DFT results

Q: What does PBE0 give for CaB2S4 (I-4)?
A: The net magnetic moment μ is 0.0 μB/atom.

Task: estimate the r2SCAN result for Eu2SiO4 (P21/m).
Answer: net magnetic moment μ 2.0 μB/atom
Experimentally, Eu2SiO4 (orthorhombic, Pnma) has a saturation moment per atom of 1.71 μB (powder, 0 K).

Task: estimate the PBE result for Pb3O2(TeO3) (Cmc2_1).
Answer: net magnetic moment μ 0.0 μB/atom

Task: estimate the HSE06 result for RbLuTiO4 (P4/nmm).
Answer: net magnetic moment μ 0.0 μB/atom

Task: estimate the r2SCAN result for Li2GaBO4 (Pmn2_1).
Answer: net magnetic moment μ 0.0 μB/atom

Task: estimate the r²SCAN+rVV10 result for PbHgIn2Te4 (I222).
Answer: net magnetic moment μ 0.0 μB/atom

Q: What does r2SCAN give for Mn6IrGe (Fm-3m) (remark: the magnetic order is undecided)?
A: The net magnetic moment μ is 0.8 μB/atom.

Q: What does PBE give for Sr2Fe2O5 (Ima2)?
A: The net magnetic moment μ is 0.0 μB/atom.

Task: estimate the r2SCAN result for NiCuSb2 (P-3m1).
Answer: net magnetic moment μ 0.0 μB/atom

Task: estimate the r2SCAN result for MgCuAs (P4/nmm).
Answer: net magnetic moment μ 0.0 μB/atom

Task: estimate the PBE result for Li4BeN2 (Pnnm).
Answer: net magnetic moment μ 0.0 μB/atom

Q: What does PBE give for RbI (I4/mcm)?
A: The net magnetic moment μ is 0.0 μB/atom.